Computed values

Compound & Space group & Functional & Remark & Formation enthalpy [eV/atom] \\
\hline
PtPdSi2 & #123 & PET-OMat-S (machine-learned potential) & - & -0.3 \\
AlInTe3 & #160 & r2SCAN+D3(BJ) & - & -0.4 \\
Pb3Zn2S5 & I4/mmm & MACE-MPA-0 (machine-learned potential) & - & -0.4 \\
ordered Ge0.75Si0.25 & #51 & r2SCAN+rVV10 & doubtful: it includes the strain energy of another functional's geometry & 0.0 \\
calcium zirconium selenide & #62 & DFT (LDA) & doubtful: it includes the strain energy of another functional's geometry & -1.7 \\
Y5ScRh3Pd3 & Imm2 & DFT-HSE06 & doubtful: it includes the strain energy of another functional's geometry & -1.0 \\
V6Zn2N & P4/mmm & rSCAN & doubtful: it includes the strain energy of another functional's geometry & -0.4 \\
Fe7InN2 & #225 & DFT-r2SCAN & doubtful: it includes the strain energy of another functional's geometry & 0.0 \\